compound, space group, case, theory, cell volume per atom [Å³/atom]
MgZnO2 (magnesium zinc oxide), Pmmn, +3% biaxial strain in the (100) plane, PET-MAD-S 1.6 (machine-learned potential), 9.9
MgZnSSe, R3m, -, DFT-PBEsol, 22.5